Computed values

We ran r²SCAN on bcc Mo symmetric tilt Σ9 (114)/[1-10] GB with Ir solute (substituting for Mo 1.5 Å from the boundary plane, one solute atom per 0.84 nm²) (remark: this method missed its lab check) and found that its dopant or impurity segregation energy, bulk Mo substitutional site as zero (negative if trapped) is -1.03 eV.